DFT results

[ωB97M-V/SMD//B3LYP-D4] Si–C cleavage reaction of SiF3-CH2SiH3 (a cluster modeling SiC or SiCO) with H3PO4 in water, microsolvated by 3 extra waters, 1 mol/L etchant, associative route (remark: this method missed its lab check): Gibbs free energy of association of the separated reactants into the reactant complex at 25 °C = 31.2 kJ mol⁻¹, Gibbs energy of the first transition state relative to the separated reactants (2 Si-O bonds form, 25 °C) = 77.6 kJ/mol, Gibbs energy of the addition intermediate at 25 °C measured from the isolated reactants = 53.4 kJ mol⁻¹, ΔG(isolated reactants → transition state 2) for Si–C cleavage accompanied by H transfer at 25 °C = 149.5 kJ mol⁻¹, ΔGPC relative to isolated reactants (T = 25 °C) = -58.9 kJ mol⁻¹